Calculated properties

Task: estimate the MS-B86bl result for Ti3MoAl2 in P-3m1 (uniaxial strain ∥ [0001]: -0.75%) (remark: doubtful: the average over energy may be far from the value at the Fermi level itself, and can even change the other way).
Answer: mean density of states in a window of roughly ±0.2 eV centred on EF 0.402 states/eV per atom

Task: estimate the PBEsol result for NiTi austenite (at 4 GPa).
Answer: mean density of states in a window of roughly ±0.2 eV centred on EF 1.331 states/eV per atom and average Fermi velocity 3.542 10⁵ m/s

Q: What does r2SCAN give for Ru2PtGa3 in P4/mmm?
A: The mean density of states in a window of roughly ±0.2 eV centred on EF is 0.407 states/eV per atom.

Q: What does SOGGA give for Au5Ag4Sb in P3m1 (at 8 GPa)?
A: The mean density of states in a window of roughly ±0.2 eV centred on EF is 0.265 states/eV per atom.